amorphous Nb78Si15Ti7 oxide by r2SCAN+rVV10 (remark: a learned potential made the glass) => density 3.721 g/cm³, Young's modulus 59.4 GPa, mean coordination of the cations 5.18, mean bond length 1.901 Å, formation energy -2.87 eV/atom
amorphous Hf50Zr38Ta12 oxide by DFT-r2SCAN (remark: a learned potential made the glass) => static dielectric constant 21.0
non-crystalline 74.7SnO2–9.9In2O3–15.4ZnO (mol%) by DFT-r2SCAN (remark: a learned potential made the glass) => static dielectric constant 15.2
non-crystalline Ge17Te75Se8 by r2SCAN+rVV10 (remark: a learned potential made the glass) => density 5.364 g/cm³, Young's modulus 19.0 GPa, mean coordination 2.45, mean bond length 2.691 Å, formation energy 0.0576 eV/atom
non-crystalline Al0.73La0.27O0.879N0.414 by r2SCAN+rVV10 (remark: a learned potential made the glass) => density 4.275 g/cm³, Young's modulus 124 GPa, mean coordination of the cations 4.83, mean bond length 2.096 Å, formation energy -2.70 eV/atom
non-crystalline 64.8HfO2–25.3SiO2–9.9Y2O3 (mol%) by DFT-r2SCAN (remark: a learned potential made the glass) => static dielectric constant 14.0
amorphous Al68Sr32 oxynitride with 21% N by DFT-r2SCAN (remark: a learned potential made the glass) => static dielectric constant 10.6
amorphous Zr51Ba28Ti21 oxide by DFT-r2SCAN (remark: a learned potential made the glass) => static dielectric constant 18.4